Calculated properties

Task: estimate the DFT-LDA result for an oxygen dopant on a phosphorus site (O<sub>P</sub>) (next to 4 Al) in Al<sub>4</sub>InP<sub>5</sub> [No. 82] (substituted fraction x = 1/15) (remark: doubtful).
Answer: total magnetization of the cell 0.001 μB and largest on-site spin moment 0.000 μB

Q: What does DFT (r2SCAN) give for a carbon dopant on an oxygen site (C<sub>O</sub>) (3-fold site) in monoclinic gadolinium niobate (substituted fraction x = 1/16)?
A: The total magnetization of the cell is 30 μB and the largest on-site spin moment is 6.784 μB.

Q: What does r2SCAN+rVV10 give for a fluorine dopant on an oxygen site (F<sub>O</sub>) (next to 1 Ni and 3 Sc) in NiSc<sub>4</sub>CaO<sub>8</sub> [No. 160] (substituted fraction x = 1/16)?
A: The total magnetization of the cell is 3 μB and the largest on-site spin moment is 1.663 μB.

Q: What does DFT (PBEsol) give for a neutral Co vacancy (next to 12 Co) in IrCo7 [Fm-3m] (32-atom cell) (remark: doubtful)?
A: The total magnetization of the cell is 44.14 μB.

Task: estimate the DFT (r2SCAN) result for Ru substituting for Pt in FePt2Ni [P4/mmm] (1 in 16) (remark: doubtful).
Answer: total magnetization of the cell 41.62 μB

Q: What does DFT (PBEsol) give for Ge substituting for Bi in BaLaNiBiO6 [Cm] (1 in 4) (remark: doubtful: the moment doesn't fit the electron count, so bands are partly filled on this k-mesh)?
A: The total magnetization of the cell is 1.296 μB and the largest on-site spin moment is 0.665 μB.

Task: estimate the r2SCAN+D3(BJ) result for a neutral oxygen-site vacancy (v<sub>O</sub>) in V<sub>2</sub>OF<sub>4</sub> [No. 2] (supercell of 28 atoms).
Answer: total magnetization of the cell 18 μB and largest on-site spin moment 2.285 μB

Task: estimate the DFT-LDA result for a neutral Mn vacancy in Mn2SnF6 [P-31m] (27-atom cell).
Answer: total magnetization of the cell 25 μB and largest on-site spin moment 4.852 μB

Q: What does r2SCAN+D3(BJ) give for a gold dopant on a silicon site (Au<sub>Si</sub>) in 3C-silicon carbide (substituted fraction x = 1/27) (remark: doubtful)?
A: The total magnetization of the cell is 0.185 μB and the largest on-site spin moment is 0.023 μB.

Q: What does DFT (r2SCAN) give for an iridium dopant on a silicon site (Ir<sub>Si</sub>) in strontium metasilicate (SrSiO<sub>3</sub>) [No. 221] (doped with 25% iridium)?
A: The total magnetization of the cell is 1 μB and the largest on-site spin moment is 0.432 μB.

Task: estimate the HISS result for a neutral fluorine self-interstitial (F<sub>i</sub>) in RhSrF<sub>6</sub> [No. 166] (supercell of 24 atoms).
Answer: total magnetization of the cell 2 μB and largest on-site spin moment 0.708 μB

Q: What does MVS give for Pd substituting for Ca in Ca2Al2O5 [Ima2] (12.5% Pd)?
A: The total magnetization of the cell is 1.998 μB and the largest on-site spin moment is 1.452 μB.